* monoclinic VCoO3 [No. 12]: r²SCAN volume per atom 10.1 Å3/atom